Simulation summary

| Crystal | Symmetry | Theory | K_0 [GPa] |
|---|---|---|---|
| TaRh | Pmma | SevenNet-0 (machine-learned potential) | 206 |
| Ta6V7 intermetallic | R-3m | PET-OMat-S (machine-learned potential) | 182 |
| Pd2Au2Al intermetallic | I4/mmm | SevenNet-0 (machine-learned potential) | 146 |
| Mo2W3Al intermetallic | Cm | SevenNet-0 (machine-learned potential) | 249 |
| CoAg2Cu intermetallic | Pmm2 | PET-OMat-S (machine-learned potential) | 113 |
| Sr4AgAu3Bi4 | P-43m | AM05 | 50 |
| Fe3Pt4Ni2 intermetallic | C2/m | EAM (force field) | 182 |
| HfVZrCrN4 | Pmm2 | HSE06 | 238 |